Computed values

compound; space group; case; theory; enthalpy of formation [eV/atom]; experiment
Ni2B; #140; -; r²SCAN; -0.3; formation enthalpy -63.8 kJ/mol (tetragonal, 298 K)
Sb2S3; #12; free-standing 2D crystal, number of layers: 1; PBE+D3(BJ); -0.3; -